Calculated properties

Within DFT (PBE), the (010) surface of PtNiSi2 [Pmc21] (22.9 Å film) is found to have a work function φ of 4.7 eV. Within RPBE, a (110) film of CoSi2 (about 11 Å thick, with Pt for the outermost Si) is found to have a work function φ of 5.0 eV.